formula	space group	theory	result
MgPd6Ag2	P4_2/mnm	DFT-r2SCAN	average Bader volume per Mg atom 5.5 Å3; average Bader volume per Pd atom 16.9 Å3; average Bader volume per Ag atom 16.3 Å3
Mg3Zn2Ga2	Immm	DFT-r2SCAN	Zn–Zn nearest-neighbor distance 2.42 angstrom; NN Zn–Ga separation 2.52 angstrom; NN Mg–Ga separation 2.80 angstrom; NN Mg–Zn separation 2.86 angstrom